First-principles data

With HSE06, we obtain for F-decorated O vacancy near the interface of amorphous Hf₀.₅Zr₀.₅O₂ on amorphous SiO₂ (0.3 Å into the amorphous Hf0.5Zr0.5O2 from interface 1) (remark: one site in one model; shallow levels aren't counted; includes a wider rearrangement of the stack; its depth differs with its charge) a stable charge with the Fermi level at the VBM of amorphous Hf0.5Zr0.5O2 of 1 e and a stable charge with the Fermi level at the CBM of amorphous Hf0.5Zr0.5O2 of -1 e.